aminated monoclinic HfO2(001), with 3.8 bridging NH2 and 3.8 bridging OH per nm², reaction N-H* + RuO4 → N-RuO3(OH)* (with one of the surface's N pulled off it and onto the Ru in the product's settled form), 1.06 nm² cell, gas at 10 Pa by transition-state theory on HSE06-D3(BJ)//r2SCAN+rVV10 (remark: r2SCAN+rVV10 missed its lab check on sticking probabilities; includes a rearrangement of the surface; the product can fall back, so it assumes a further step that takes 1 s; the slab has a lower form) → log10(r_net / s⁻¹) per site at 150 °C, competing reactions neglected -7.1, log10(r_net / s⁻¹) per site at 250 °C, competing reactions neglected -5.6, log10(r_net / s⁻¹) per site at 350 °C, competing reactions neglected -4.6, log10(r_net / s⁻¹) per site at 450 °C, competing reactions neglected -4.0
bare TiN(100), reaction MoCl5 → MoCl4* + Cl* at a full inhibitor layer of methanesulfonic acid (bound by MeSO3H → CH3SO3* + ½ H2; 5.6 per nm²), 1.78 nm² cell, gas at 10 Pa by transition-state theory on optB88-vdW//r2SCAN+rVV10 (remark: not checked against measurements; from a constrained structure, not a true saddle; the adsorbed precursor is ionized, so this holds only at about one per cell; the final products' energy is unknown; with estimated vibrations) → log10(r_net / s⁻¹) per site at 250 °C, competing reactions neglected -36.1, log10(r_net / s⁻¹) per site at 400 °C, competing reactions neglected -28.6, log10(r_net / s⁻¹) per site at 550 °C, competing reactions neglected -23.8
clean ruthenium (10-10) surface, reaction Hf(NMe2)4 → Hf(NMe2)3* + NMe2* (Hf(NMe2)4 = tetrakis(dimethylamido)hafnium), supercell area 0.92 nm², p_gas = 10 Pa by transition-state theory on optB88-vdW//r2SCAN+rVV10 (remark: r2SCAN+rVV10 missed its lab check on sticking probabilities; crowded by its periodic images; its electronic state is in doubt; r2SCAN+rVV10's magnetism here may be an artefact; the product can fall back, so it assumes a further step that takes 1 s; with estimated vibrations) → log10(r_net / s⁻¹) per site at 150 °C, competing reactions neglected -0.5, log10(r_net / s⁻¹) per site at 250 °C, competing reactions neglected -0.4, log10(r_net / s⁻¹) per site at 350 °C, competing reactions neglected -0.3, log10(r_net / s⁻¹) per site at 450 °C, competing reactions neglected -0.3
W(110) + (2×1)-O(3-fold hollow) at θ = 1/2, reaction HfCl4 → HfCl3* + Cl* at a full inhibitor layer of (dimethylamino)trimethylsilane (bound by SiMe3(NMe2) → SiC3H9* + C2H6N*; 1.2 per nm²), less one molecule per cell,, supercell area 1.70 nm², p_gas = 10 Pa by transition-state theory on optB88-vdW//r2SCAN+rVV10 (remark: not checked against measurements; the product can fall back, so it assumes a further step that takes 1 s; with estimated vibrations) → log10(r_net / s⁻¹) per site at 150 °C, competing reactions neglected -0.3, log10(r_net / s⁻¹) per site at 250 °C, competing reactions neglected -0.3, log10(r_net / s⁻¹) per site at 350 °C, competing reactions neglected -0.2
Si0.5Ge0.5(100), with OH on each dimer's Si and H on its Ge, on alternate sides of the row, reaction MoOCl4 → MoOCl3* + Cl* (opening one of the surface's Si-Ge bonds), 1.22 nm² cell, gas at 10 Pa by transition-state theory on optB88-vdW//r2SCAN+rVV10 (remark: r2SCAN+rVV10 missed its lab check on sticking probabilities; a lower path may exist; an electron probably moves on adsorption; one random arrangement of the alloy; the product can fall back, so it assumes a further step that takes 1 s; the saddle covers only part of the step; the saddle may be that of another motion; with estimated vibrations) → log10(r_net / s⁻¹) per site at 150 °C, competing reactions neglected -4.5, log10(r_net / s⁻¹) per site at 250 °C, competing reactions neglected -2.6, log10(r_net / s⁻¹) per site at 350 °C, competing reactions neglected -2.4, log10(r_net / s⁻¹) per site at 450 °C, competing reactions neglected -2.9
amorphous MoO3 with 4.1 OH per nm² (a model of molybdenum's native oxide), carrying the product of Ru(dmbd)(CO)3 → Ru(dmbd)(CO)2* + CO, reaction Ru(dmbd)(CO)2* + H2 → Ru(dmbd)(CO)2(H2) (which leaves the surface), 1.46 nm² cell, gas at 10 Pa by transition-state theory on HSE06-D3(BJ)//r2SCAN+rVV10 (remark: not checked against measurements; a lower path may exist; a spin crossing wasn't calculated; a structure isn't fully relaxed; its electronic state is in doubt; no saddle was found; one patch of a glass that a learned potential made; the precursor's own reaction is doubtful) → log10(r_net / s⁻¹) per site at 150 °C, competing reactions neglected -5.5, log10(r_net / s⁻¹) per site at 250 °C, competing reactions neglected -3.0, log10(r_net / s⁻¹) per site at 350 °C, competing reactions neglected -1.3, log10(r_net / s⁻¹) per site at 450 °C, competing reactions neglected -0.2
α-cristobalite SiO2(101) surface with 4.9 OCH3 groups per nm², reaction HfCl4 → HfCl3* + Cl* (opening one of the surface's Si-O bonds), supercell area 1.63 nm², p_gas = 10 Pa by transition-state theory on rev-vdW-DF2//r2SCAN+rVV10 (remark: this method missed its lab check on sticking probabilities; a higher saddle may lie on the way; the product can fall back, so it assumes a further step that takes 1 s; with estimated vibrations) → log10(r_net / s⁻¹) per site at 150 °C, competing reactions neglected -24.3, log10(r_net / s⁻¹) per site at 250 °C, competing reactions neglected -22.5, log10(r_net / s⁻¹) per site at 350 °C, competing reactions neglected -21.3, log10(r_net / s⁻¹) per site at 450 °C, competing reactions neglected -20.4
(0001) surface of wurtzite CoO bearing 5.7 bridging OH groups per square nanometre, representing cobalt native oxide, reaction RuCpEt(CO)2 → Ru(C5H5)Et(CO)* + CO (RuCpEt(CO)2 = dicarbonyl(cyclopentadienyl)(ethyl)ruthenium), supercell area 1.40 nm², p_gas = 10 Pa by transition-state theory on optB88-vdW//r2SCAN+rVV10 (remark: r2SCAN+rVV10 missed its lab check on sticking probabilities; a higher saddle may lie on the way; other bonds change too; this method nearly closes the oxide's gap; with estimated vibrations) → log10(r_net / s⁻¹) per site at 150 °C, competing reactions neglected -10.7, log10(r_net / s⁻¹) per site at 250 °C, competing reactions neglected -9.0, log10(r_net / s⁻¹) per site at 350 °C, competing reactions neglected -7.8, log10(r_net / s⁻¹) per site at 450 °C, competing reactions neglected -7.0
bare Co(0001), reaction [C2H3O2]* + CoCp2 → C5H5* + [C2H3O2]Co(C5H5)* (CoCp2 = bis(cyclopentadienyl)cobalt) at a full inhibitor layer of acetic acid (bound by AcOH → C2H3O2* + ½ H2; 6.8 per nm²), 1.47 nm² cell, gas at 10 Pa by transition-state theory on r2SCAN+rVV10 (remark: not checked against measurements; a structure isn't fully relaxed; from a constrained structure, not a true saddle; the final products' energy is unknown; with estimated vibrations) → log10(r_net / s⁻¹) per site at 150 °C, competing reactions neglected -41.0, log10(r_net / s⁻¹) per site at 250 °C, competing reactions neglected -33.4, log10(r_net / s⁻¹) per site at 350 °C, competing reactions neglected -28.2
amorphous Al2O3 surface with an OH density of 7.2 nm⁻², reaction Ru(dmpd)2 → Ru(dmpd)* + dmpd* (Ru(dmpd)2 = bis(2,4-dimethylpentadienyl)ruthenium), supercell area 2.22 nm², p_gas = 10 Pa by transition-state theory on optB88-vdW//r2SCAN+rVV10 (remark: r2SCAN+rVV10 missed its lab check on sticking probabilities; a higher saddle may lie on the way; an approximate top, which may be no true saddle; one patch of a glass that a learned potential made; other bonds change too; the product can fall back, so it assumes a further step that takes 1 s; the slab has a lower form; with estimated vibrations) → log10(r_net / s⁻¹) per site at 150 °C, competing reactions neglected -28.5, log10(r_net / s⁻¹) per site at 250 °C, competing reactions neglected -25.4, log10(r_net / s⁻¹) per site at 350 °C, competing reactions neglected -23.7, log10(r_net / s⁻¹) per site at 450 °C, competing reactions neglected -22.5
bare Cu(111), reaction Ru(EtCp)(dmpd) → Ru(dmpd)* + EtCp* (Ru(EtCp)(dmpd) = (2,4-dimethylpentadienyl)(ethylcyclopentadienyl)ruthenium) at a full inhibitor layer of 3-hexyne (bound by hexyne → C6H9* + ½ H2; 2.7 per nm²), 1.48 nm² cell, gas at 10 Pa by transition-state theory on rev-vdW-DF2//r2SCAN+rVV10 (remark: not checked against measurements; a surface atom is drawn up, over an unknown barrier; from a constrained structure, not a true saddle; the final products' energy is unknown; with estimated vibrations) → log10(r_net / s⁻¹) per site at 150 °C, competing reactions neglected -35.3, log10(r_net / s⁻¹) per site at 250 °C, competing reactions neglected -28.8, log10(r_net / s⁻¹) per site at 350 °C, competing reactions neglected -24.4
amorphous Si3N4 with 4.3 NH2 and 4.3 NH per nm², reaction N-H* + MoCp2H2 → N-MoH(C5H5)2* + H2 (MoCp2H2 = bis(cyclopentadienyl)dihydridomolybdenum) at a full inhibitor layer of acetic acid (bound by AcOH + NH2* → C2H3O2* + NH3; 4.3 per nm²), 1.16 nm² cell, gas at 10 Pa by transition-state theory on rev-vdW-DF2//r2SCAN+rVV10 (remark: not checked against measurements; a spectator ligand has slipped on or left its metal; an unconfirmed saddle; its edge-sharing tetrahedra may be unusually reactive; one patch of a glass that a learned potential made; the separated products may be too high; the slab has a lower form; with estimated vibrations) → log10(r_net / s⁻¹) per site at 150 °C, competing reactions neglected -30.7, log10(r_net / s⁻¹) per site at 250 °C, competing reactions neglected -25.2, log10(r_net / s⁻¹) per site at 350 °C, competing reactions neglected -21.4
bare (001) face of TiSi2 in the C54 structure (Strukturbericht notation), reaction C2H5O* + H2 → EtOH + H* at a full inhibitor layer of ethanol (bound by EtOH → C2H5O* + H*; 5.1 per nm²), supercell area 1.57 nm², p_gas = 10 Pa by transition-state theory on r2SCAN+rVV10 (remark: this method missed its lab check on layers' densities and losses; other bonds change too; the loss may only thin the layer; the reference surface relaxed to a lower form; the slab has a lower form; the surface rearranged as it relaxed) → log10(r_net / s⁻¹) per site at 150 °C, competing reactions neglected -11.9, log10(r_net / s⁻¹) per site at 250 °C, competing reactions neglected -8.3, log10(r_net / s⁻¹) per site at 350 °C, competing reactions neglected -6.0, log10(r_net / s⁻¹) per site at 450 °C, competing reactions neglected -4.3
amorphous InGaZnO4 surface with an OH density of 6.9 nm⁻², reaction O-H* + Hf(MeCp)2Me(OMe) → O-Hf(MeCp)2(OMe)* + CH4 (Hf(MeCp)2Me(OMe) = methoxo(methyl)bis(methylcyclopentadienyl)hafnium), supercell area 1.16 nm², p_gas = 10 Pa by transition-state theory on ωB97M-V//r2SCAN+rVV10 (remark: r2SCAN+rVV10 missed its lab check on sticking probabilities; one patch of a glass that a learned potential made; the slab has a lower form) → log10(r_net / s⁻¹) per site at 150 °C, competing reactions neglected 4.1, log10(r_net / s⁻¹) per site at 250 °C, competing reactions neglected 3.6, log10(r_net / s⁻¹) per site at 350 °C, competing reactions neglected 2.3, log10(r_net / s⁻¹) per site at 450 °C, competing reactions neglected 1.2
clean c-TaN(100), distorted, reaction pyridine → C5H4N* + H* (by C-H scission, with the H going to the surface's N), supercell area 1.54 nm², p_gas = 10 Pa by transition-state theory on rev-vdW-DF2//r2SCAN+rVV10 (remark: this method missed its lab check on sticking probabilities; a structure isn't fully relaxed; its electronic state is in doubt; the ideal slab's distortion is peculiar to this cell; the product can fall back, so it assumes a further step that takes 1 s; with estimated vibrations) → log10(r_net / s⁻¹) per site at 150 °C, competing reactions neglected -11.3, log10(r_net / s⁻¹) per site at 250 °C, competing reactions neglected -8.9, log10(r_net / s⁻¹) per site at 350 °C, competing reactions neglected -7.3, log10(r_net / s⁻¹) per site at 450 °C, competing reactions neglected -6.2